First-principles data

We ran r2SCAN on MnFe6Al3 intermetallic (space group P2_1/m) and found that its manganese 3d occupation number per atom is 5.8, its occupied Mn 3d band centre relative to EF is -2.27 eV, its iron 3d occupation number per atom is 6.8, its occupied Fe 3d band centre relative to EF is -2.49 eV, its aluminum 3p occupation number per atom is 2.6 and its occupied Al 3p band centre relative to EF is -3.93 eV.
When ordered Ba0.5Ca0.5AuZn (space group P-3m1) is calculated with r2SCAN, the optical reflectivity R at 450 nm is 62 %, the optical reflectivity R at 550 nm is 57 %, the optical reflectivity R at 633 nm is 58 % and the optical reflectivity R at 650 nm is 57 %.
We ran r2SCAN+rVV10 shifted to the HSE06 gap on C8H8Br2O6 (space group P2_1/c) and found that its direct absorption edge (α = 1 μm⁻¹) is 3.69 eV, its calculated excess of the optical onset over the energy gap is 0.04 eV, its direct absorption edge (α = 10 μm⁻¹) is 3.93 eV, its direct contribution to the absorption coefficient at 589 nm is 0.00 per μm and its ideal solar conversion efficiency of a 0.5 micron thick PV cell without phonon-assisted absorption is 0.5 %.
When BaCu2Te2Se6 (space group P-1) is calculated with r2SCAN+rVV10, the hole mass along an axis tilted 8° from [110] is 0.13 m0, the mh* (24° from c) is 0.77 m0 and the effective hole mass at 27 degrees from the direction perpendicular to the a–c plane is 2.0 m0.